[DFT-HSE06] Rb₄TiPtBr₁₂ [P3̄m1, #164]: calculated lowest direct band-gap energy E_dir = 2.425 eV
[DFT-PBEsol] LiO [P6̄2m, #189]: lowest zone-centre optic mode frequency (negative when imaginary) = 109.9 cm⁻¹, relative permittivity ε_r (electronic contribution, averaged over directions) = 2.916, mean long-wavelength refractive index = 1.708, n_e − n_o = 0.300